silicon-assisted abstraction RhCl(CO)2* + Si* → Rh(CO)2* + SiCl* on Rh(111) precovered with 9.9 Si per nm², 1.01 nm² surface supercell by harmonic transition-state theory on optB88-vdW//rev-vdW-DF2 (remark: the same calculation in rev-vdW-DF2 missed its lab check on clean surfaces' barriers; a pose with a barely broken bond is lower; an adsorbed state may be short-lived; it may split as it lands; the surface itself rearranges; the path may rise further; only an estimate, as no saddle converged; may be too fast, as any rise to the separated fragments isn't counted) => log10 of the forward reaction rate per site in s⁻¹ at unit coverages and 200 °C 13.0, log10 of the forward reaction rate per site in s⁻¹ at unit coverages and 300 °C 13.1, log10 of the forward reaction rate per site in s⁻¹ at unit coverages and 400 °C 13.1
H loss from cyclic CH2CH2CH2CH2CH2* to cyclic CH2CH2CH2CH2CH* and adsorbed H on Si-terminated NiSi2(111) by harmonic transition-state theory on optB88-vdW//rev-vdW-DF2 (remark: the same calculation in rev-vdW-DF2 missed its lab check on barriers) => 200 °C forward rate constant, log10(k/s⁻¹) -3.0, 300 °C forward rate constant, log10(k/s⁻¹) -0.4, 400 °C forward rate constant, log10(k/s⁻¹) 1.4, common logarithm of the rate constant of the back reaction in s⁻¹ per site, at 300 °C and unit coverages -3.5, log₁₀ of the surface reaction probability per collision from the gas phase at 300 °C -12.2
loss of one I atom from adsorbed SiF2I2 to the surface, forming SiF2I* and I*, on Si-terminated CoSi2(111) by harmonic transition-state theory on rev-vdW-DF2 (remark: this method missed its lab check on barriers) => 200 °C forward rate constant, log10(k/s⁻¹) 8.5, 300 °C forward rate constant, log10(k/s⁻¹) 9.2, 400 °C forward rate constant, log10(k/s⁻¹) 9.7, common logarithm of the rate constant of the back reaction in s⁻¹ per site, at 300 °C and unit coverages -2.9, log₁₀ of the surface reaction probability per collision from the gas phase at 300 °C -4.1
reaction of adsorbed NH with adsorbed O to give adsorbed OH and adsorbed N on the (100) surface of CoSi terminated by both Co and Si by harmonic transition-state theory on r²SCAN+rVV10//rev-vdW-DF2 (remark: the same calculation in rev-vdW-DF2 missed its lab check on barriers; the energy of spin polarization is rev-vdW-DF2's; the slab's lower magnetic state isn't used) => log10 of the forward reaction rate per site in s⁻¹ at unit coverages and 200 °C 4.5, log10 of the forward reaction rate per site in s⁻¹ at unit coverages and 300 °C 6.0, log10 of the forward reaction rate per site in s⁻¹ at unit coverages and 400 °C 7.0, common logarithm of the rate constant of the back reaction in s⁻¹ per site, at 300 °C and unit coverages 8.3
C2H5* → CH3* + CH2* on Si-terminated IrSi(011) (lattice parameters b < a < c) by harmonic transition-state theory on optB88-vdW//rev-vdW-DF2 (remark: the same calculation in rev-vdW-DF2 missed its lab check on barriers) => 200 °C forward rate constant, log10(k/s⁻¹) -8.6, 300 °C forward rate constant, log10(k/s⁻¹) -4.9, 400 °C forward rate constant, log10(k/s⁻¹) -2.3, common logarithm of the rate constant of the back reaction in s⁻¹ per site, at 300 °C and unit coverages -3.4
step MoO2Cl2* + Si* → MoO2Cl* + SiCl* on Mo3Si(110) with Si termination by harmonic transition-state theory on optB88-vdW//rev-vdW-DF2 (remark: the same calculation in rev-vdW-DF2 missed its lab check on barriers; the barrier may be too low, as DFT didn't follow the whole path) => log10 of the forward reaction rate per site in s⁻¹ at unit coverages and 200 °C 3.7, log10 of the forward reaction rate per site in s⁻¹ at unit coverages and 300 °C 5.3, log10 of the forward reaction rate per site in s⁻¹ at unit coverages and 400 °C 6.4, common logarithm of the rate constant of the back reaction in s⁻¹ per site, at 300 °C and unit coverages 4.2
reaction Ru(C6H6)(tmm)* + O* → Ru(C6H6)* + CH2C(CH2)CH2O* on Ru(0001), tmm: trimethylenemethane by harmonic transition-state theory on optB88-vdW//rev-vdW-DF2 (remark: the same calculation in rev-vdW-DF2 missed its lab check on barriers; only an estimate, as no saddle converged) => log10 of the forward reaction rate per site in s⁻¹ at unit coverages and 200 °C 5.7, log10 of the forward reaction rate per site in s⁻¹ at unit coverages and 300 °C 6.8, log10 of the forward reaction rate per site in s⁻¹ at unit coverages and 400 °C 7.6, common logarithm of the rate constant of the back reaction in s⁻¹ per site, at 300 °C and unit coverages -6.1
loss of one I atom from adsorbed TaI3 to the surface, forming TaI2* and I*, on Al-terminated Al3Ta(110) by harmonic transition-state theory on r²SCAN+rVV10//rev-vdW-DF2 (remark: the same calculation in rev-vdW-DF2 missed its lab check on barriers) => 200 °C forward rate constant, log10(k/s⁻¹) 8.5, 300 °C forward rate constant, log10(k/s⁻¹) 9.2, 400 °C forward rate constant, log10(k/s⁻¹) 9.6, common logarithm of the rate constant of the back reaction in s⁻¹ per site, at 300 °C and unit coverages 9.1
the reaction SiI2N(C(CH3)(NCH3))(CH3)* → Me-amd* + SiI2* on Ni-terminated δ-Ni2Si(100) (axes b < a < c), Me-amd: N,N'-dimethylacetamidinate by harmonic transition-state theory on optB88-vdW//rev-vdW-DF2 (remark: the same calculation in rev-vdW-DF2 missed its lab check on barriers; the barrier may be too low, as DFT didn't follow the whole path) => 200 °C forward rate constant, log10(k/s⁻¹) 11.0, 300 °C forward rate constant, log10(k/s⁻¹) 11.4, 400 °C forward rate constant, log10(k/s⁻¹) 11.7
SiH4* → SiH3* + H* on Si-terminated C54-TiSi2(111) with preadsorbed N(CH3)2 at 3.7 nm⁻², 1.36 nm² surface supercell by harmonic transition-state theory on optB88-vdW//rev-vdW-DF2 (remark: the same calculation in rev-vdW-DF2 missed its lab check on clean surfaces' barriers; an adsorbed state may be short-lived; it may split as it lands; the barrier may be far too high, as the top wasn't joined to the reactant; no saddle, as the path falls straight to the products) => 200 °C forward rate constant, log10(k/s⁻¹) 4.0, 300 °C forward rate constant, log10(k/s⁻¹) 5.0, 400 °C forward rate constant, log10(k/s⁻¹) 5.8
the reaction Mo(NH2)F3* → Mo(NH2)F2* + F* on Mo/N-terminated β-Mo2N(001) by harmonic transition-state theory on RPBE//rev-vdW-DF2 (remark: an earlier saddle may be higher) => 200 °C forward rate constant, log10(k/s⁻¹) 5.1, 300 °C forward rate constant, log10(k/s⁻¹) 6.6, 400 °C forward rate constant, log10(k/s⁻¹) 7.6, common logarithm of the rate constant of the back reaction in s⁻¹ per site, at 300 °C and unit coverages 7.6
AlBr3* → AlBr2* + Br* on Mo(111) by harmonic transition-state theory on RPBE//rev-vdW-DF2 => 200 °C forward rate constant, log10(k/s⁻¹) 11.0, 300 °C forward rate constant, log10(k/s⁻¹) 11.3, 400 °C forward rate constant, log10(k/s⁻¹) 11.5, common logarithm of the rate constant of the back reaction in s⁻¹ per site, at 300 °C and unit coverages 7.6, log₁₀ of the surface reaction probability per collision from the gas phase at 300 °C 0.0
surface reaction Si3H8(ads) → SiH3SiH2SiH2(ads) + H(ads) on ScSi(010) with mixed Sc/Si termination (c < a < b) by harmonic transition-state theory on optB88-vdW//rev-vdW-DF2 (remark: the same calculation in rev-vdW-DF2 missed its lab check on barriers; it probably has a faster way to split) => 200 °C forward rate constant, log10(k/s⁻¹) 12.8, 300 °C forward rate constant, log10(k/s⁻¹) 12.9, 400 °C forward rate constant, log10(k/s⁻¹) 13.0, log₁₀ of the surface reaction probability per collision from the gas phase at 300 °C 0.0
conversion of adsorbed Al(CH3)3 and adsorbed TiCl4 into adsorbed Al(CH3)3Cl and adsorbed TiCl3 on Al-terminated Al3Ti(110) by harmonic transition-state theory on optB88-vdW//rev-vdW-DF2 (remark: the same calculation in rev-vdW-DF2 missed its lab check on barriers; further bonds break past the saddle) => log10 of the forward reaction rate per site in s⁻¹ at unit coverages and 200 °C -0.4, log10 of the forward reaction rate per site in s⁻¹ at unit coverages and 300 °C 2.1, log10 of the forward reaction rate per site in s⁻¹ at unit coverages and 400 °C 3.9, common logarithm of the rate constant of the back reaction in s⁻¹ per site, at 300 °C and unit coverages 5.1
loss of one I atom from adsorbed SiCl3I to the surface, forming SiCl3* and I*, on Si-terminated NbSi2(10-12) by harmonic transition-state theory on optB88-vdW//rev-vdW-DF2 (remark: the same calculation in rev-vdW-DF2 missed its lab check on barriers) => 200 °C forward rate constant, log10(k/s⁻¹) 10.2, 300 °C forward rate constant, log10(k/s⁻¹) 10.6, 400 °C forward rate constant, log10(k/s⁻¹) 10.9, common logarithm of the rate constant of the back reaction in s⁻¹ per site, at 300 °C and unit coverages -1.1, log₁₀ of the surface reaction probability per collision from the gas phase at 300 °C -0.9
bond-breaking step that turns adsorbed CH2CNCH2 into adsorbed CH2NCCH plus hydrogen adatom on Ni/Si-terminated NiSi(111) by harmonic transition-state theory on rev-vdW-DF2 (remark: this method missed its lab check on barriers; the surface itself rearranges) => 200 °C forward rate constant, log10(k/s⁻¹) 4.7, 300 °C forward rate constant, log10(k/s⁻¹) 6.2, 400 °C forward rate constant, log10(k/s⁻¹) 7.2